Computed values

DFT-r2SCAN gives GdAl₂ [Fd3̄m] a cohesive energy of 4.30 eV per atom.